DFT results

With DFT-PBEsol, we obtain for substitutional Mn on the Al sublattice at the NiAl(110)/N-terminated wurtzite AlN(000-1) coincidence interface (one solute atom per 0.93 nm², matched at 8:11 surface cells, rotated by 12.4°, AlN strained by 3.7% and -2.7%) (remark: not checked against measurements; an idealized interface, with no sites tried inside the AlN) a ΔE_seg for the lowest-energy segregation site, bulk NiAl substitutional reference (negative = attractive) of 0.00 eV.